Computed values

1. Ni12RhGe3 (P4/mmm): r2SCAN nearest neighbours (Ni–Ge) 2.49 Å, nearest neighbours (Ni–Ni) 2.50 Å, nearest neighbours (Ni–Rh) 2.51 Å
2. Fr2NaPuI6 (Fm-3m): r2SCAN+U nearest neighbours (Pu–I) 3.09 Å, nearest neighbours (Na–I) 3.13 Å, nearest neighbours (Fr–I) 4.39 Å